Sn2S3Se [P3m1, no. 156] by r²SCAN (remark: doubtful: it includes the strain energy of another functional's geometry) => ΔE_f -0.5 eV/atom
MnNi2Si [P42/mmc] by GGA-PBE (remark: not the ground state; doubtful: it includes the strain energy of another functional's geometry) => ΔE_f -0.3 eV/atom
Ru2SrSnO6 [Imm2, no. 44] by SevenNet-0 (machine-learned potential) => ΔE_f -1.4 eV/atom
CdZnSSe [R3m] by rSCAN (remark: doubtful: it includes the strain energy of another functional's geometry) => ΔE_f -0.8 eV/atom
FeCoNi [Amm2] by MACE-MPA-0 (machine-learned potential) => ΔE_f 0.0 eV/atom
GaMo4Se8 [F-43m, no. 216] by PET-OMat-S (machine-learned potential) => ΔE_f -0.6 eV/atom
CrNiPt2Cd2 [R3m] by PET-OMat-S (machine-learned potential) (remark: not the ground state) => ΔE_f 0.2 eV/atom
Rh3Mn6Lu2C6 [P6/mmm, no. 191] by GGA-PBE => ΔE_f 0.0 eV/atom
TiZrMg4O8 [C2/m, no. 12] by SevenNet-l3i5 (machine-learned potential) => ΔE_f -2.9 eV/atom
Ti3HfSi4 [Pmn2_1, no. 31], Pmn21 ordering, 40% unlike pairs by MACE-MPA-0 (machine-learned potential) => ΔE_f -0.8 eV/atom
β-tin nitride [P6_3/m, no. 176] by PBE+D3(BJ) (remark: doubtful: it includes the strain energy of another functional's geometry) => ΔE_f 0.2 eV/atom
copper(I) fluoride [I4/mmm, no. 139] by GGA-PBEsol => ΔE_f -0.8 eV/atom
sodium metaborate [P2_1/c, no. 14] by GGA-PBEsol => ΔE_f -2.3 eV/atom [expt.: NaBO2 (R-3c): formation enthalpy -977 kJ/mol (298 K)]
TiVS4, sheet by GGA-PBEsol => ΔE_f -1.1 eV/atom
Pt2Pd2GeSi [Cm] by rev-vdW-DF2 (remark: doubtful: it includes the strain energy of another functional's geometry) => ΔE_f -0.4 eV/atom
CoPdOTe [R3m, no. 160] by r²SCAN (remark: doubtful: it includes the strain energy of another functional's geometry) => ΔE_f -0.3 eV/atom
scandium tantalate [Cmmm, no. 65] by DFT-LDA (remark: doubtful: it includes the strain energy of another functional's geometry) => ΔE_f -3.5 eV/atom
SnSi4C5 [P3m1, no. 156] by MACE-MPA-0 (machine-learned potential) => ΔE_f 0.0 eV/atom
BiRbCs2H6 [Fm-3m, no. 225] by GGA-PBE => ΔE_f 0.0 eV/atom
MoW3Se4Te4 [Pmm2, no. 25] by PBE+D3(BJ) => ΔE_f -0.3 eV/atom
RuWP2Cl2 [P-6m2, no. 187] by MACE-MPA-0 (machine-learned potential) (remark: doubtful: it includes the strain energy of another functional's geometry) => ΔE_f -0.1 eV/atom
Sn2BaS3 [Cmcm, no. 63] by GGA-PBE (remark: doubtful: it includes the strain energy of another functional's geometry) => ΔE_f -0.6 eV/atom
Ga5PAs4 [Cm, no. 8] by GGA-PBEsol => ΔE_f -0.3 eV/atom
cristobalite-type aluminum phosphate [I-4, no. 82] by GGA-PBE => ΔE_f -2.7 eV/atom [expt.: AlPO4 (phase not stated): formation enthalpy -1733.8 kJ/mol (single crystal, 298 K)]
Al2RuNb [I-4m2, no. 119] by GGA-PBE (remark: doubtful: it includes the strain energy of another functional's geometry) => ΔE_f -0.4 eV/atom
Al3PAsSb [P3m1, no. 156] by DFT-LDA => ΔE_f -0.4 eV/atom
SnAuMgAg [F-43m, no. 216] by revPBE => ΔE_f -0.2 eV/atom
HfBaSb2S2 [P4mm, no. 99] by PET-MAD-S 1.6 (machine-learned potential) => ΔE_f -1.2 eV/atom
Mg4GeSnO8 [P3m1, no. 156] by LAK (remark: doubtful: it includes the strain energy of another functional's geometry) => ΔE_f -2.5 eV/atom
V2LiP2O8 [P2_1, no. 4] by PBE+U => ΔE_f -2.7 eV/atom
potassium tetrafluoroargentate(II) [C2/m, no. 12] by rev-vdW-DF2 (remark: doubtful: it includes the strain energy of another functional's geometry) => ΔE_f -2.1 eV/atom
GeSi4C4Sn [P3m1, no. 156] by AM05 (remark: doubtful: it includes the strain energy of another functional's geometry) => ΔE_f 0.3 eV/atom